Calculated properties

Q: What does r2SCAN+rVV10 give for Pb2PtBr8 (C2/m)?
A: The energy spacing of the two uppermost valence bands is 0.34 eV.

Task: estimate the DFT-r2SCAN result for BaMgZn2F8 (P-1).
Answer: energy spacing of the two uppermost valence bands 0.02 eV

Task: estimate the r2SCAN+rVV10 result for Na2ThBr6 (Pnnm).
Answer: energy spacing of the two uppermost valence bands 0.00 eV

Task: estimate the DFT-r2SCAN result for CsCuTc2O8 (P-3).
Answer: energy spacing of the two uppermost valence bands 0.04 eV

Task: estimate the r2SCAN+rVV10 result for KBiCu2Cl6 (R-3).
Answer: energy spacing of the two uppermost valence bands 0.00 eV

Q: What does DFT-r2SCAN give for RbGa(SeO3)(SeO4) (R-3m)?
A: The energy spacing of the two uppermost valence bands is 0.01 eV.

Task: estimate the DFT-r2SCAN result for Cs2Ca(CO3)2 (R-3m).
Answer: energy spacing of the two uppermost valence bands 0.17 eV

Task: estimate the r2SCAN+rVV10 result for C12H4B2Br2Cl4 (C2/c).
Answer: energy spacing of the two uppermost valence bands 0.00 eV

Task: estimate the DFT-r2SCAN result for TmMo2O7F (P2/c).
Answer: energy spacing of the two uppermost valence bands 0.00 eV

Task: estimate the DFT-r2SCAN result for copper germanium sulphide (Fdd2).
Answer: energy spacing of the two uppermost valence bands 0.03 eV

Task: estimate the DFT-r2SCAN result for AgV3O8 (C2/m).
Answer: energy spacing of the two uppermost valence bands 0.65 eV

Q: What does r2SCAN+rVV10 give for KIBr (C2/m)?
A: The energy spacing of the two uppermost valence bands is 0.24 eV.

Task: estimate the r2SCAN+rVV10 result for HAsTeO5 (P21/c).
Answer: energy spacing of the two uppermost valence bands 0.00 eV

Q: What does DFT-r2SCAN give for Tl5NpO6 (C2/m)?
A: The energy spacing of the two uppermost valence bands is 0.45 eV.

Q: What does DFT-r2SCAN give for BiTiNbO6 (P1)?
A: The energy spacing of the two uppermost valence bands is 0.17 eV.

Q: What does r2SCAN+rVV10 give for CuGaI4 (I-4)?
A: The energy spacing of the two uppermost valence bands is 0.00 eV.